First-principles data

[DFT-HSE06] tetragonal YPd2Zn4 (P42/mnm), (100) facet, 7.3 Å slab (remark: doubtful): DOS near E_F (about ±0.2 eV) = 0.471 states/eV per atom
[PET-OMat-S+D3(BJ) (machine-learned potential)] monoclinic YSc2H3I6 (Cm): formation energy = -1.3 eV per atom